Computed values

[LAK on r²SCAN geometries] amorphous In-Ga-O with In:Ga = 1:5, Ga atom (bonded to 4 O; 3.73 Å from the defect) at an O vacancy (charge +2; the missing O was bonded to 1 In and 2 Ga; nearest metals Ga at 2.1 Å, Ga at 2.4 Å, In at 2.5 Å, Ga at 3.6 Å and Ga at 3.6 Å) (remark: such values missed their lab check; a learned potential made the glass; includes a lasting rearrangement of the glass): quadrupole coupling C_Q of ⁷¹Ga = -10.5 MHz